Calculated properties

1. CaLa2MoO6 (calcium lanthanum molybdenum oxide) [#14], (001) slab, outermost layer 2 O, subsurface CaMo, from the bulk band edges: r2SCAN+U EA 2.1 eV
2. Ba2CoF6 (barium cobalt fluoride) [#139], (102) slab, outermost layer a half-occupied layer of F, subsurface Ba, from the bulk band edges: HSE06 EA 1.6 eV